Within r²SCAN on r²SCAN+rVV10 geometries, a free-standing (111) film of 6 cation layers cut from cubic (fluorite, Fm-3m) CeO2 (1×2 cell, bare, doped with 2 Gd for Ce and 1 O vacancy per 102 Å² cell, dopants in the second cation layer) (remark: the same calculation in r2SCAN+rVV10 missed its lab check) is found to have a segregation energy E_seg relative to the centre of the film (negative if favourable) of -0.146 eV per Gd.